Computed values

With r2SCAN meta-GGA, we obtain for KSrF₃ [#62] a ΔEf of -3.7 eV/atom.
Calculations on TlVCl₂F [#123] with r2SCAN+U yield a CBM effective mass of 0.31 m0.
With r2SCAN+rVV10, we obtain for VMoSe₂S₂ [#187] a lightness (L*) of 70, an a* (CIELAB colour) of 1, a b* of 2 and a CIELAB chroma of 2.
Calculations on BaLu2Se4 [Pnma] with r2SCAN+rVV10 yield an electron effective mass along [010] of 0.24 m0, an electron effective mass along the c axis of 0.57 m0 and an effective electron mass in the a direction of 0.99 m0.